First-principles data

Compound & Case & Method & Remark & Adsorption energy (negative if bound) [eV] \\
\hline
Co(CO)$_3$(NO) adsorbate on a bare m-HfO$_2$($\bar{1}$11) slab & non-dissociative adsorption, θ = 0.76 nm⁻² & HSE06-D3//r²SCAN+rVV10 & not checked against measurements & -1.58 \\